formula	space group	theory	E_form [eV per atom]
Y2AsSb	R-3m	r²SCAN	-1.61